Simulation summary

formula	symmetry	case	method	remark	result
SiO2/4H-SiC (polar faces, model 4)	-	C atom (bonded to 1 H at 1.09 Å and 3 C at 1.63 to 1.65 Å; bonded to the added H; 0.9 Å into the 4H-SiC from the interface at the Si face (0001) of 4H-SiC) at a regular C-C bond with added 2 H (charge +2; 0.1 Å into the 4H-SiC from the interface at the Si face (0001) of 4H-SiC) in a stack	HSE06 ΔSCF	atoms' shifts narrowly missed their lab check; one small model of the interface; a bond of the stack has broken; the named bond stays whole, and another breaks	C 1s core-level shift (CLS) referenced to the average binding energy inside the 4H-SiC with the defect absent 3.72 eV
α-quartz SiO2	-	(Cu_i + C_O) complex, lowest-energy configuration for each charge state	HSE06	the spin is unsure; not checked against measurements	relaxation volume for q = +1, EF at the VBM 18.8 Å3; relaxation volume at charge +1, Fermi level at the bottom of the conduction band 35.6 Å3
Ag	Fm-3m	(Va_Ag + H_i) complex	r2SCAN	not checked against measurements	formation energy relative to the most stable H site 0.68 eV
hydrogen-passivated Si(100)-2×1 surface with one hydrogen atom on each dimer atom	-	etch step (*Si)2(*SiH)SiH + H(g) → (*Si)2SiH2 + *SiH (H• breaking the Si-Si dimer bond; doped with P; P in place of a subsurface Si, two bonds from the site), A_cell = 1.18 nm²	r²SCAN+rVV10	not checked against measurements; a state is metallic, and so sensitive to the k-mesh; for very heavy doping, and the dopant's effect is uncertain by about 0.1 eV	product energy relative to the separated reactants -1.84 eV
amorphous In-Zn-O with In:Zn = 1:2	-	Zn atom (bonded to 4 O; 3.37 Å from the defect) at an O vacancy holding one H (charge -1; as H on metal; the missing O was bonded to 2 In and 2 Zn; nearest metals Zn at 1.9 Å, In at 2.1 Å, In at 2.3 Å, Zn at 2.7 Å and Zn at 3.2 Å)	HSE06 on r²SCAN geometries	such values missed their lab check; a learned potential made the glass; it may ionize in a larger cell; metals trap two of the electrons, and in HSE06 such forms are almost never as stable as charge +1	⁶⁷Zn NMR quadrupolar coupling parameter C_Q 19.1 MHz
dissociation SiHCl3* → SiCl3* + H* on the mixed Ru/Si-terminated RuSi(110) surface (CsCl structure) precovered with 2.1 tmm per nm²	-	0.97 nm² cell, tmm: trimethylenemethane	harmonic transition-state theory on optB88-vdW//rev-vdW-DF2	the same calculation in rev-vdW-DF2 missed its lab check on clean surfaces' barriers; a lower path may have been missed; any barrier to entering the layer is left out; may be too fast, as any rise to the separated fragments isn't counted	log10 γ (reaction probability per gas-phase collision with the surface, no blocking by the layer, 300 °C) -0.4
the reaction cyclo[C(CHCH2)CHCHCHCH]* + O* → cyclo[C(CHCH)CHCHCHCH]* + OH* on Rh(100)	-	-	rev-vdW-DF2	not checked against measurements	reaction energy relative to isolated adsorbed species, without coadsorbate interactions -0.01 eV
indium at the Σ19 (331)[1-10] symmetric tilt grain boundary in face-centered cubic copper	-	segregation site: most open Cu, boundary area per solute atom = 1.11 nm²	r2SCAN	this method missed its lab check	solute segregation energy, referenced to a substitutional site in bulk Cu (negative values favour segregation) -0.42 eV
an O vacancy with 2 N in place of 2 O beside it near the interface of orthorhombic Hf0.5Zr0.5O2(100) on amorphous SiO2	-	0.3 Å into the orthorhombic Hf0.5Zr0.5O2 from interface 1	HISS	one site in one model; the defect moves or rebonds away from this site; includes a wider rearrangement of the stack; the same calculation in HSE06 missed its lab check	CTL (+5/+3) relative to the o-Hf0.5Zr0.5O2 VBM 2.18 eV; CTL (+3/0) relative to the o-Hf0.5Zr0.5O2 VBM 2.39 eV; CTL (0/-2) relative to the o-Hf0.5Zr0.5O2 VBM 6.11 eV
reaction Ir(EtCp)(cod)* → Ir(cyclo[CH2CH2CHCHCH2CHCHCH])(EtCp)* + H* on Ir(100)	-	cod: 1,5-cyclooctadiene	rev-vdW-DF2	this method puts whole depositions too far uphill; an adsorbate's ring lies on the surface, and has nearly left its metal	reaction energy relative to isolated adsorbed species, without coadsorbate interactions -3.13 eV
pristine monoclinic WO3(001) slab after adding 2.8 HF per nm² as adsorbate	-	1.08 nm² slab cell	r²SCAN+rVV10	from a provisional projection	initial-state average ICOHP of the back bonds to O left unbroken, for surface W that gains 1 added F neighbours -7.01 eV; avg. ICOHP (W–O back bonds, intact), after modification, surface W bound to 1 added F -7.02 eV
an extra F atom in amorphous TaN	-	in one cell, at the most stable site, with nearby atoms Ta 2.23, Ta 2.31, Ta 2.33 Å away, without zero-point energy	PBEsol on rescaled r²SCAN geometries	not checked against measurements; a most stable site has a host atom moved to another place, and a lower one may have been missed; a learned potential made the glass	energy of solution per solute atom at the most favorable site with respect to gas-phase F2 -3.82 eV